Computed values

ZrSnPo [#129] by r2SCAN+rVV10 → colour CIELAB (L*) 76, colour CIELAB (a*) 2, colour CIELAB (b*) 1, colour CIELAB (C*) 2
K6BaBr8 [#225] by r2SCAN+rVV10 → energy above hull 39 meV/atom, cohesive energy 3.36 eV/atom, density 2.96 g/cm³
sanguite (KCuCl3) by r2SCAN+rVV10 → hole mass (at 6° from the normal to the ab plane) 4.7 m_e, hole mass (along b) 23 m_e
Sr4NiRh3O12 [#229] by r2SCAN+U → nearest neighbours (Rh–O) 1.92 Å, nearest neighbours (Ni–O) 2.02 Å, nearest neighbours (Sr–O) 2.78 Å
Pd2Pt3Ag [#123] by r2SCAN → magnetisation 0.17 T, spin polarisation at Fermi level -22 %
PdCu4Au5 [#123] by r2SCAN → energy of formation -0.07 eV/atom
VRh2Pt [P4/mmm] by r2SCAN → energy of formation -0.47 eV/atom
Ca3Ag2Sn3 [Cmcm] by r2SCAN → unscreened plasma energy of free electrons 3.26 eV, least unscreened plasma energy over polarisations 2.78 eV, lowest plasmon 12.00 eV, sunlight absorbed by an opaque piece 49 %, daylight through a 10 nm film 22 %, width of hyperbolic range 0.00 eV
Mg2NiRh2PdZn2 [P-4m2] by r2SCAN → electrons per atom (filled shells, Ni 3d) 9.1, band centre from the Fermi level (filled shells, Ni 3d) -1.25 eV, electrons per atom (filled shells, Rh 4d) 8.9, band centre from the Fermi level (filled shells, Rh 4d) -1.94 eV, electrons per atom (filled shells, Pd 4d) 9.6, band centre from the Fermi level (filled shells, Pd 4d) -3.08 eV
MnIn5Br8 [#160] by r2SCAN+U+rVV10 → energy of formation -0.76 eV/atom
Sr2ZrIr4Ge3 [#115] by r2SCAN → field gradient Vzz (Sr) 1.78 ×10²¹ V/m², field gradient's asymmetry (Sr) 0.26, quadrupole coupling size (Sr) 13.1 MHz, highest NQR line (Sr) 2.17 MHz, field gradient Vzz (Zr) 3.02 ×10²¹ V/m², field gradient's asymmetry (Zr) 0.00
CaLaY2Se4 [#10] by r2SCAN+rVV10 → permittivity at 633 nm (ε1) -1.8, permittivity at 633 nm (ε2) 2.6
Sc2Pt2Al [#15] by r2SCAN → states at the Fermi level 0.57 per eV per atom
C6H10Cl4N2Pt [P21/c] by r2SCAN+rVV10 → mean Bader charge (N) -1.33 e, mean Bader charge (H) 0.08 e, mean Bader charge (Pt) 1.32 e, mean Bader charge (C) 0.37 e, mean Bader charge (Cl) -0.42 e
TlCeHgSe3 [#63] by r2SCAN+rVV10 → energy of formation -1.12 eV/atom
K2AgVCl6 [C2/m] by r2SCAN+U+rVV10 shifted to the HSE06 gap → refractive index at long wavelengths 1.78, electronic permittivity 3.18, refractive index at 589 nm 1.84, birefringence at long wavelengths 0.096, birefringence at 589 nm 0.143, onset of direct absorption at 1 per μm 2.66 eV
CuAsO4 [#109] by HSE06 → computed band gap 1.82 eV
ordered Na0.6Li0.4I0.6Br0.4 [#139] by r2SCAN+rVV10 → field gradient Vzz (Li) 0.069 ×10²¹ V/m², field gradient's asymmetry (Li) 0.00, quadrupole coupling size (Li) 0.067 MHz, highest NQR line (Li) 0.034 MHz, field gradient Vzz (Br) -2.81 ×10²¹ V/m², field gradient's asymmetry (Br) 0.00
Yb3B5O12 [#53] by r2SCAN → energy above hull 0.0 meV/atom, cohesive energy 6.55 eV/atom, density 6.97 g/cm³, formation energy with spin-orbit coupling -3.017 eV/atom
ZrNbGe [#139] by r2SCAN → mean Bader charge (Zr) 1.37 e, mean Bader charge (Nb) 0.36 e, mean Bader charge (Ge) -1.73 e
NaTlPuF6 [#163] by r2SCAN → volume 19.9 Å³/atom
Ba4PdSI2 [P2/m] by r2SCAN+rVV10 → states at Fermi level with spin-orbit coupling 0.52 per eV per atom
Y2Cu2Sn [#65] by r2SCAN → nearest neighbours (Cu–Cu) 2.50 Å, nearest neighbours (Cu–Sn) 2.76 Å, nearest neighbours (Y–Cu) 2.90 Å
PbInSnBr5 [#15] by r2SCAN+rVV10 → computed least direct gap 2.41 eV, computed band gap with spin-orbit coupling 1.90 eV
ordered Sr1.5Ca0.5UN3 [#12] by HSE06 → computed least direct gap 1.92 eV
GdNi2GeSi [#107] by r2SCAN → field gradient Vzz (Gd) -1.57 ×10²¹ V/m², field gradient's asymmetry (Gd) 0.00, quadrupole coupling size (Gd) 48.2 MHz, highest NQR line (Gd) 24.1 MHz, field gradient Vzz (Ni) -0.33 ×10²¹ V/m², field gradient's asymmetry (Ni) 0.74
MgAs4 [P21/c] by r2SCAN → hole mass (at 27° from [101]) 0.79 m_e, hole mass (across that direction) 0.30 m_e
Sc4Ga3Sn [Imm2] by r2SCAN → states at Fermi level with spin-orbit coupling 0.76 per eV per atom
MgTi2Rh3 [#123] by r2SCAN → colour CIELAB (L*) 74, colour CIELAB (a*) 2, colour CIELAB (b*) -2, colour CIELAB (C*) 3
La2Ag3Al [#8] by r2SCAN (remark: metallic, and in good metals electrons carry most of the heat) → electronic thermal conductivity by Wiedemann Franz at 300 K 9.8 W/(m K), bulk over shear modulus 3.33, longitudinal sound speed 3.50 km/s, transverse sound speed 1.62 km/s, mean sound speed 1.83 km/s, Debye temperature 188 K, minimum lattice thermal conductivity 0.45 W/(m K)
CaLaTe2 [#123] by r2SCAN+rVV10 → mean interband ε2 from 800 to 2500 nm 0.87
L12 NiPt3 [#221] by r2SCAN → nearest neighbours (Ni–Pt) 2.72 Å